Computed values

When the aqueous cleavage of the Si-O bond of SiF3-OSi(OSiH3)3 (a cluster model of SiO2) by HF2⁻ (3 further explicit waters, etchant at 1 mol/L, associative path) is calculated with B3LYP-D4/C-PCM (remark: this method missed its lab check; rough, as its top isn't a saddle), the Gibbs energy rise at 25 °C (between the two points that set ωB97M-V's barrier) is 23.3 kJ/mol.

When SiClCH₃(ads) → SiCH₃(ads) + Cl(ads) on Si-terminated IrSi(011) (axes b < a < c) is calculated with RPBE//rev-vdW-DF2, the activation barrier from the adsorbed reactant is 0.24 eV.

We ran GGA-PBEsol on the bcc Mo Σ3 (112)[11̄0] coherent twin boundary with P at the boundary (GB solute coverage = 1.37 atoms nm⁻²) (remark: the same calculation in r2SCAN missed its lab check) and found that its segregation energy from its most stable site in bulk Mo (negative if bound) (most stable site) is -0.39 eV.

When non-polar orthorhombic HfO₂ (space group Pbcn) doped with 6.25 cat.% Ti (Hf₃₀Ti₂O₆₄ SQS supercell, one configuration, matched to the polar phase's (001) plane at -3% biaxial strain, own lowest-energy orientation) is calculated with LDA (remark: not checked against measurements), the shortest edge of the pseudocubic cell is 4.809 Å, the middle edge of the pseudocubic cell is 5.015 Å and the longest edge of the pseudocubic cell is 5.719 Å.

We ran HSE on N on S's site beside N on S's site in the same plane in free-standing monolayer 2H-WS2 and found that its highest stable charge is 0.00 e and its lowest stable charge is -2 e.

When Si2H6 adsorbed on dried amorphous SiO2, with strained, exposed Si and 1.4 free OH per nm² (1.45 nm² cell, gas at 10 Pa) is calculated with transition-state theory on HSE06-D3(BJ)//r2SCAN+rVV10 (remark: not checked against measurements; a lower, reacted state exists; one patch of a glass that a learned potential made; the slab has a lower form), the log10 of the equilibrium fractional coverage by the intact molecule, ignoring reactions (250 °C) is -5.9.

We ran B3LYP-D4/C-PCM on the first intermediate in the aqueous cleavage of the Si-N bond of Si(OH)3-NH2 (a cluster model of silicon nitride) by OH⁻ (3 further explicit waters, etchant at 1 mol/L, associative path; at this point: adduct) and found that its Si-N distance (bond to the leaving group) is 1.760 Å.

We ran r2SCAN+rVV10 on one H2 molecule in amorphous silicon oxycarbide with 9% C and no H (modelled as Si42C10O64) (at one cell's lowest site, centred 2.92 Å from the nearest atom of the undisturbed glass, closest contact H to O 2.63 Å, at rest) (remark: the glass is a bond-switching model) and found that its Bader charge of the molecule is 0.00 e, its bond length in the molecule is 0.747 Å, its largest displacement of an atom of the glass is 0.03 Å and its strain energy of the glass is 0.00 eV.

We ran optB88-vdW//rev-vdW-DF2 on AlH₂Cl(ads) → AlH₂(ads) + Cl(ads) on Al-terminated γ-TiAl(110) (remark: this method puts whole depositions too far uphill; a bond is so stretched that an adsorbate may be little more than its pieces) and found that its reaction energy (each species adsorbed separately) is 0.45 eV.

When perovskite-type CaTiO₃ ((111) film at +2% biaxial strain, space group Pc) is calculated with r2SCAN+rVV10 (remark: not checked against measurements), the effective coordination number of Ti is 5.8, the largest displacement of Ti from its ideal site is 0.10 Å and the largest displacement of O from its ideal site is 0.45 Å.

When interstitial Ta in Dy2O3 [Ia-3] is calculated with DD-RSH-CAM, the distance from the Ta atom to its nearest neighbour, O (charge -1) is 2.31 Å.

When an isolated Ar atom on suspended pristine monolayer h-BN is calculated with transition-state theory on rev-vdW-DF2 on r2SCAN+rVV10 geometries (remark: not checked against measurements; bonds of the sheet break open; rough, by a factor of ten or more; no tunnelling), the log10 of the rate of crossing the barrier through the sheet in s⁻¹ (per opening, from the gas at 1 bar, 25 °C) is -213.2 and the log10 of the rate of crossing the barrier through the sheet in s⁻¹ (per opening, from the gas at 1 bar, 400 °C) is -91.2.